Calculated properties

crystal, space group, system, functional, result
AgAlSe₂, "I2₁2₁2₁, orthorhombic", "Pb at the Ag position, 1-in-8 doping, with -1.5% equibiaxial strain parallel to (100)", DFT-PBE, "a 5.938 Å; b-axis lattice constant 6.321 Å; lattice parameter c 10.96 Å; doped-site bond distance d_avg, averaged over the 4 nearest neighbours 2.936 Å; lattice volume change on a per-atom basis 2.889 %"
YSc₄N₅, "R3̄m, rhombohedral", "C at the N position (site 3 of 3), 20% C-doped", DFT-PBEsol, "a 3.228 Å; lattice parameter c 40.07 Å; doped-site bond distance d_avg, averaged over the 6 nearest neighbours 2.331 Å; lattice volume change on a per-atom basis 2.240 %"
Ga2AlN3, Cm, -, DFT-PBEsol, a 11.62 Å; b-axis lattice constant 3.158 Å; lattice parameter c 7.494 Å
ordered In₀.₅Ga₀.₅S, "R3m, rhombohedral", "Hg at the In position, sublattice concentration 1/7", PBE+D3(BJ), "a 3.743 Å; lattice parameter c 23.14 Å; doped-site bond distance d_avg, averaged over the 4 nearest neighbours 2.579 Å; lattice volume change on a per-atom basis -1.265 %"